Computed values

compound & space group & theory & compression modulus [GPa] \\
\hline
CrMo3Fe2 & Amm2 & MACE-MPA-0 (machine-learned potential) & 214 \\
Ir2CoPtGe4Si4 & P2/m & PET-OMat-S (machine-learned potential) & 141 \\